Simulation summary

[transition-state theory on ωB97M-V//r²SCAN+rVV10] amorphous SiO2 with 4.1 OH per nm², carrying the product of O-H* + RuCpEt(CO)2 → O-Ru(C5H5)(CO)2* + C2H6, reaction Ru(C5H5)(CO)2* + H2 → RuH(CO)2* + CpH, 1.45 nm² cell, gas at 10 Pa (remark: not checked against measurements; one patch of a glass that a learned potential made; other bonds change too; the precursor's own reaction is doubtful; the slab has a lower form; with estimated vibrations): log10 of net reaction events per site per second at 150 °C, disregarding competing reactions = -17.7, log10 of net reaction events per site per second at 250 °C, disregarding competing reactions = -13.6, log10 of net reaction events per site per second at 350 °C, disregarding competing reactions = -10.8, log10 of net reaction events per site per second at 450 °C, disregarding competing reactions = -8.8
[r²SCAN+rVV10//rev-vdW-DF2] atomic O adsorbed on Ru(0001) precovered with 2.9 tmm per nm², 1.02 nm² cell, tmm: trimethylenemethane (remark: the same calculation in rev-vdW-DF2 missed its lab check on clean surfaces): E_f (vs. H₂O(g), H₂(g)) = -0.52 eV, shift in adsorption energy vs. the clean surface (positive if weaker) = 0.20 eV
[DFT-r2SCAN] amorphous mixed oxide of indium, gallium and zinc in the atomic proportions 1:1:2, O atom (bonded to 1 Ga and 2 Zn; 1.86 Å from the defect) at an O vacancy holding two H (charge +2; as one H on metal and a hydroxyl; the missing O was bonded to 2 In and 2 Zn; nearest metals Zn at 1.8 Å, In at 2.1 Å, In at 2.4 Å, Zn at 3.0 Å and Ga at 3.4 Å) (remark: such values missed their lab check; a learned potential made the glass): C_Q (e²qQ/h) of ¹⁷O = 5.44 MHz, asymmetry ηQ of the quadrupole coupling tensor = 0.17
[RPBE on rescaled r²SCAN geometries] Mo (space group Im3̄m), freestanding 0.95 nm thick membrane with (100) surface orientation, made, 6 monolayers, 300 K, transport along [011] (remark: not checked against measurements): conductance per unit width in the ballistic limit = 11.1 G₀/nm, conductance per unit cross-section in the ballistic limit = 0.906 ×10¹⁵ S/m², specific ballistic conductance (G/A) divided by its bulk value = 0.776, (σ/τ)/(σ/τ)_bulk at equal constant τ = 0.415
[CCSD(T)//ωB97X-D3(BJ)] dissociation of SiF(NCO) into Si(NCO) and F in the gas phase (remark: not checked against measurements): D_0 = 6.35 eV
[HSE06 at r²SCAN's lattice] corundum (Al₂O₃), vacancy on the aluminum sublattice complexed with carbon replacing aluminum (V_Al–C_Al), q = -2, point group C3: average C–O bond length over 3 bonds to the defect C = 1.283 angstrom
[HSE06 on r²SCAN geometries] diamond-cubic Ge (Fd-3m) with 3.12% of its atoms replaced by Pb (1.4×10²¹ cm⁻³), neutral dopants on a regular lattice, r2SCAN cell of the dopant-free crystal, SOC off, L valley used for the CBM (remark: this method missed its lab check; the band edge that is followed isn't the host's outermost in this method): theoretical doping-induced band gap change between the host-like band edges = -0.074 eV
[transition-state theory on r²SCAN+rVV10] OH-terminated amorphous HfO₂ (6.7 OH nm⁻²), reaction O-[C3H9Si]* + Hf(NEtMe)4 → O-Hf(NEtMe)3* + [C3H9Si]NEtMe (Hf(NEtMe)4 = tetrakis(ethylmethylamido)hafnium) at a full inhibitor layer of (dimethylamino)trimethylsilane (bound by SiMe3(NMe2) + H* → SiC3H9* + C2H7N; 2.5 per nm²), 1.19 nm² surface unit cell, gas-phase pressure of 10 Pa (remark: not checked against measurements; one patch of a glass that a learned potential made; with estimated vibrations): log10 of net reaction events per site per second at 150 °C, disregarding competing reactions = -31.7, log10 of net reaction events per site per second at 250 °C, disregarding competing reactions = -26.4, log10 of net reaction events per site per second at 350 °C, disregarding competing reactions = -22.8
[harmonic transition-state theory on r²SCAN+rVV10//rev-vdW-DF2] reaction star-C4* → CCC* + C* on Al-terminated γ-TiAl(110), star-C4: three bare carbon atoms around a fourth (remark: the same calculation in rev-vdW-DF2 missed its lab check on barriers; the slab's lower magnetic state isn't used): log10(kf/s⁻¹) at 200 °C = 1.5, log10(kf/s⁻¹) at 300 °C = 3.6, log10(kf/s⁻¹) at 400 °C = 5.0, log10 kb (s⁻¹ per site, unit coverages) at 300 °C = -1.5
[rev-vdW-DF2] NH adsorbate on PtSi(011) with Si termination, indexed with axes b < a < c (remark: the surface itself rearranges): smallest bond length between N of the adsorbate and Si of the surface = 1.74 angstrom, d_N–H of the adsorbed species = 1.02 angstrom
[r²SCAN ΔSCF on HSE06 geometries] SiO₂/Si(001) interface, Si atom (bonded to 3 O at 1.62 to 1.64 Å and 1 Si at 2.42 Å; 1.3 Å into the amorphous SiO2 from the interface) in a stack (remark: atoms' shifts narrowly missed their lab check; one small model of the interface; the frozen core made Si's shifts 12% too large in test molecules; includes this model's interface dipole): ΔBE(Si 2p) vs. the mean in the Si interior = 2.95 eV
[HISS] monoclinic ZrO2 (space group P21/c), W on Zr's site, net spin 1 μB at charge +1 and 2 μB at charge 0 (remark: such barriers missed their lab check, and real ones can be far lower): ΔEb for e⁻ capture (Marcus), initial charge state +1 = 0.30 eV
[r²SCAN+rVV10] AlN(0001) surface with 3/4 ML NH₂ and 1/4 ML NH₃ atop Al, after substitution of F for 3.0 NH₂ per nm², 1.00 nm² supercell (remark: the polar slab has an unscreened field): broken backbonds per supercell = 0.0
[ωB97M-V/C-PCM//B3LYP-D4] OH⁻-induced rupture of the Si–C bond of Si(CH₂SiH₃)(OH)₂-CH₂SiH₃ (a molecular model of SiC or SiCO) in aqueous media, associative attack at 1 molar etchant, with 3 more water molecules included explicitly (remark: this method missed its lab check): Gibbs free energy of the reactant complex relative to the separated reactants at 25 °C = -7.8 kJ/mol, G_rel of the 1st TS (forming Si–O bond, 25 °C, zero at separated reactants) = 52.1 kJ/mol, free energy ΔG of the reaction intermediate referenced to infinitely separated reactants (adduct, 25 °C) = 38.3 kJ/mol, free energy of the second transition state (Si–C bond breaking and hydrogen transfer) relative to the isolated reactants at 25 °C = 91.5 kJ/mol, ΔGPC relative to isolated reactants (T = 25 °C) = -88.2 kJ/mol
[DFT-HSE06] indium atom replacing tin in a free-standing 1T-SnSe₂ monolayer (remark: a lower bound, as the guest's own compounds aren't counted; not checked against measurements): neutral-state formation energy at Sn-rich chemical potentials, with solid indium as the In source = 0.64 eV, neutral-state formation energy at Se-rich chemical potentials, with solid indium as the In source = -0.57 eV
[DFT-HSE06] interstitial O in amorphous In-Ga oxide (In:Ga = 1:2), at a site where it rests at charge 0 as a peroxide ion, with O bonded to Ga at 1.97 Å, Ga at 1.99 Å, and O bonded to Ga at 2.13 Å, In at 2.23 Å (remark: a learned potential made the glass; not checked against measurements, and a related check on crystals missed; a single hole may be bound too weakly; one site in one model): correlation energy U = -1.03 eV